First-principles data

Calculations on MnNi6Ge6 in P6/mmm with DFT-PBE yield a highest spin magnetic moment among all atomic sites of 3.420 μ_B. With DFT-PBEsol, we obtain for a sheet of SnCdSe2 (+1.5% uniaxial strain along a shortest lattice vector) (remark: doubtful) an electron affinity of 4.15 eV. With DFT-PBEsol, we obtain for SrZrNi4P4 in C2/m (biaxial ε_∥ = -1.5%, (100) plane) a D(E) averaged from about 0.2 eV below to about 0.2 eV above E_F of 0.316 states/eV per atom, an energy difference ΔE with respect to the unstrained lattice of 5.053 meV/atom and an average in-plane stress (tensile positive) of -4.076 GPa. With DFT-PBEsol, we obtain for Al3P2As in Imm2 an a of 3.919 Å, a unit-cell parameter b of 11.75 Å, a c of 5.536 Å, a calculated density of 2.837 g/cm^3, a mean NN distance of 2.382 Å and a shortest As–X distance (X in the first shell) of 2.440 Å. Calculations on MoFeCo2P2 in P-62m (+1% uniaxial strain along [0001]) with DFT-PBE yield a D(E) averaged from about 0.4 eV below to about 0.4 eV above E_F of 0.751 states/eV per atom, an electron spin polarization in an energy window around E_F of -18.76 %, a highest spin magnetic moment among all atomic sites of 1.825 μ_B, an energy difference ΔE with respect to the unstrained lattice of 0.988 meV/atom and an axial stress under uniaxial loading (tensile positive) of 2.600 GPa. With DFT-PBEsol, we obtain for TiGe2O6 in C2 (ε_biax = +2.25% in the (001) plane, all other strains zero) a calculated lowest direct band-gap energy E_dir of 4.194 eV. When PdTe2 (P-3m1) is measured, the formation enthalpy is -75.75 kJ/mol (298.15 K, solution calorimetry). Calculations on palladium ditelluride in Pa-3 with rev-vdW-DF2 yield an E_form of -0.30 eV per atom. Calculations on Si2GeSn in R3m with rSCAN yield a V/N of 24.4 Å^3/atom.